DFT results

## MgBeSn2P4 (space group I-4)
G0W0 with spin-orbit coupling results
theoretical energy band gap: 2.02 eV